DFT results

With DFT (r2SCAN), we obtain for orthorhombic intermetallic BaAg4 [Fmmm] a states at the Fermi level per eV per atom of its element (Ba 5d) of 0.34 and a states at the Fermi level per eV per atom of its element (Ag 4d) of 0.020.
With DFT (r2SCAN), we obtain for rhombohedral Cr3Se8 (chromium selenide) [R-3] a states at the Fermi level per eV per atom of its element (Cr 3d) of 0.027 and a states at the Fermi level per eV per atom of its element (Se 4p) of 0.023.
Calculations on orthorhombic intermetallic YMgCo [Cmcm] with DFT (r2SCAN) yield a states at the Fermi level per eV per atom of its element (Y 4d) of 0.52 and a states at the Fermi level per eV per atom of its element (Co 3d) of 0.26.
With DFT (r2SCAN), we obtain for orthorhombic intermetallic Y3Cu3Zn8 [Immm] a states at the Fermi level per eV per atom of its element (Y 4d) of 1.24, a states at the Fermi level per eV per atom of its element (Cu 3d) of 0.10 and a states at the Fermi level per eV per atom of its element (Zn 3d) of 0.012.
With DFT (r2SCAN), we obtain for cubic Co3GaN (cobalt gallium nitride) [Pm-3m] a states at the Fermi level per eV per atom of its element (Co 3d) of 0.50, a states at the Fermi level per eV per atom of its element (Ga 4s) of 0.034, a states at the Fermi level per eV per atom of its element (Ga 4p) of 0.037 and a states at the Fermi level per eV per atom of its element (N 2p) of 0.067.
With DFT (r2SCAN), we obtain for tetragonal Sr2Pd3PtSb4 (strontium palladium platinum antimonide) [P-4m2] a states at the Fermi level per eV per atom of its element (Sr 4d) of 0.34, a states at the Fermi level per eV per atom of its element (Pd 4d) of 0.24, a states at the Fermi level per eV per atom of its element (Pt 5d) of 0.40, a states at the Fermi level per eV per atom of its element (Sb 5s) of 0.049 and a states at the Fermi level per eV per atom of its element (Sb 5p) of 0.44.
Calculations on tetragonal Ti2FePdPt2Al2 [P-4m2] with DFT (r2SCAN) yield a states at the Fermi level per eV per atom of its element (Ti 3d) of 0.80, a states at the Fermi level per eV per atom of its element (Fe 3d) of 0.55, a states at the Fermi level per eV per atom of its element (Pd 4d) of 0.33, a states at the Fermi level per eV per atom of its element (Pt 5d) of 0.28 and a states at the Fermi level per eV per atom of its element (Al 3p) of 0.27.
Calculations on tetragonal intermetallic Ba2MgGa7 [P-4m2] with DFT (r2SCAN) yield a states at the Fermi level per eV per atom of its element (Ba 5d) of 0.25, a states at the Fermi level per eV per atom of its element (Ga 4s) of 0.036 and a states at the Fermi level per eV per atom of its element (Ga 4p) of 0.25.
Calculations on rhombohedral intermetallic Au6Zn7 [R-3m] with DFT (r2SCAN) yield a states at the Fermi level per eV per atom of its element (Au 5d) of 0.055 and a states at the Fermi level per eV per atom of its element (Zn 3d) of 0.005.
Calculations on tetragonal intermetallic Zr4Ag5 [I4/mmm] with DFT (r2SCAN) yield a states at the Fermi level per eV per atom of its element (Zr 4d) of 0.97 and a states at the Fermi level per eV per atom of its element (Ag 4d) of 0.060.
Calculations on cubic La21Mn8Sn7C12 (lanthanum manganese tin carbide) [Fm-3m] with DFT (r2SCAN) yield a states at the Fermi level per eV per atom of its element (La 5d) of 0.92, a states at the Fermi level per eV per atom of its element (La 4f) of 0.075, a states at the Fermi level per eV per atom of its element (Mn 3d) of 0.74, a states at the Fermi level per eV per atom of its element (Sn 5s) of 0.007, a states at the Fermi level per eV per atom of its element (Sn 5p) of 0.25 and a states at the Fermi level per eV per atom of its element (C 2p) of 0.19.
Calculations on hexagonal Ca3NiGa3Si2 (calcium nickel gallium silicide) [P-62m] with DFT (r2SCAN) yield a states at the Fermi level per eV per atom of its element (Ca 3d) of 0.21, a states at the Fermi level per eV per atom of its element (Ni 3d) of 0.23, a states at the Fermi level per eV per atom of its element (Ga 4s) of 0.051, a states at the Fermi level per eV per atom of its element (Ga 4p) of 0.25 and a states at the Fermi level per eV per atom of its element (Si 3p) of 0.32.